hexagonal B$_2$Hf [P6/mmm], potassium substitutional on hafnium, rich limits from the elemental reference phases or the onset of spontaneous vacancy formation, neglecting secondary compound phases by RPBE on r2SCAN geometries (remark: not checked against measurements; may not be converged with the cell's size) => defect formation energy of dissolved K, Hf-rich chemical potentials, bulk K reference 7.25 eV, defect formation energy of dissolved K, B-rich chemical potentials, bulk K reference 4.31 eV
hexagonal B$_2$Ta [P6/mmm], germanium substitutional on tantalum by r²SCAN (remark: not checked against measurements; the ideal crystal is unstable in this method) => solution energy of Ge relative to bulk Ge and bulk Ta 5.10 eV
interstitial Y in OSG (SiCOH) (a quarter of bridging linkages CH$_2$), q = +2, E$_F$ = E$_g$/2 above the VBM, average of the lowest-energy sites of all cells by DD-PBE0 on r2SCAN geometries (remark: not checked against measurements; the glass is a bond-switching model) => solution energy relative to a free Y atom -3.41 eV
orthorhombic SiTi [Pnma], ruthenium substitutional on silicon, rich limits from the elemental reference phases or the onset of spontaneous vacancy formation, neglecting secondary compound phases by optB86b-vdW on r2SCAN geometries (remark: not checked against measurements) => defect formation energy of dissolved Ru, Ti-rich chemical potentials, bulk Ru reference 0.05 eV, defect formation energy of dissolved Ru, Si-rich chemical potentials, bulk Ru reference 1.60 eV
orthorhombic IrSi [Pnma], manganese interstitial by r²SCAN (remark: not checked against measurements) => dissolution energy of Mn, referenced to bulk Mn 1.55 eV
hexagonal B$_2$Zr [P6/mmm], palladium substitutional on boron by PBEsol on r2SCAN geometries (remark: not checked against measurements; may not be converged with the cell's size) => solution energy of Pd relative to bulk Pd and bulk B 3.98 eV
manganese interstitial in methylated silica glass (SiCOH) with two methyls per three silicon atoms, q = +1, E$_F$ = E$_g$/2 above the VBM, average of the lowest-energy sites of all cells by DD-PBE0 on r2SCAN geometries (remark: not checked against measurements; the glass is a bond-switching model; this method may prefer other sites) => solution energy relative to a free Mn atom -0.94 eV
CaMgSi$_2$O$_6$ in non-crystalline form, one H2O molecule, lowest-energy solute site in one amorphous cell, centred 1.84 Å from the nearest atom of the solute-free host, minimum solute–host separation r(H–O) = 1.55 Å by r2SCAN on r2SCAN+rVV10 geometries (remark: not checked against measurements; a learned potential made the glass; bonds of the glass change; for the intact gas, which may also react with the glass) => incorporation energy relative to the isolated gas species (negative if bound) -1.20 eV